Calculated properties

## zinc-blende ZnS (space group F-43m)
r²SCAN results
net magnetization: 0.00 Bohr magnetons per atom